Within DFT-PBEsol, the (10-10) surface of Au2Ag7 in P-62m (6.9 Å film) (remark: doubtful) is found to have a work function of 4.8 eV.

A (100) film of WCo2Ni (about 9 Å thick ({110} on the underlying tetragonal axes), with Ir for the outermost Co) was studied in DFT-HSE06, where its work function equals 5.0 eV.

Within DFT-HSE06, the (100) surface plane of Y3ZnN in Cmcm, No. 63 (film thickness 5.3 Å) is found to have a work function of 2.6 eV.

Within DFT-HSE06, the (11-20) surface plane of Hf4AlC2Se in P-6m2, No. 187 (film thickness 6.6 Å) is found to have a work function of 3.4 eV.

Within DFT-r2SCAN, the (001) surface of Zr2Ti3C5 in Immm (7.9 Å film) is found to have a work function of 3.3 eV.

Within DFT-HSE06, the (001) surface plane of LaIrIn2 in Cmcm, No. 63 (film thickness 4.1 Å) is found to have a work function of 3.7 eV.

The (100) surface plane of ZrNi2Si2 in I4/mmm, No. 139 (film thickness 7.5 Å) was studied in DFT-PBEsol, where its work function equals 4.6 eV.

Within DFT-HSE06, the (100) surface plane of Mg2YGa4 in C2/c, No. 15 (film thickness 8.1 Å) is found to have a work function of 3.9 eV.

Within DFT-HSE06, the (010) surface of MnP-type WP in Pnma (9.7 Å film) is found to have a work function of 4.5 eV.

The (10-10) surface plane of NiWP2 in P63/mmc, No. 194 (film thickness 11.5 Å) was studied in r2SCAN+rVV10, where its work function equals 5.1 eV.

Within rMGGAC, the (100) surface plane of WCrB in Pnma, No. 62 (film thickness 8.8 Å) is found to have a work function of 4.8 eV.

The (10-10) surface plane of PdWP2 in P63/mmc, No. 194 (film thickness 11.8 Å) was studied in r2SCAN+SOC, where its work function equals 4.9 eV.

The (11-20) surface plane of HfZrCu6 in R-3, No. 148 (film thickness 3.7 Å) was studied in DFT-HSE06, where its work function equals 4.6 eV.

Within DFT-HSE06, the (101) surface plane of AgCu4Zn5 in P4/mmm, No. 123 (film thickness 11.2 Å) is found to have a work function of 4.3 eV.

Within rev-vdW-DF2, the (10-10) surface plane of ZrOsAs in P-62m, No. 189 (film thickness 11.3 Å) is found to have a work function of 4.0 eV.

Within r2SCAN+rVV10, the (001) surface plane of Rh2Zn in I4/mmm, No. 139 (film thickness 16.4 Å) is found to have a work function of 5.2 eV.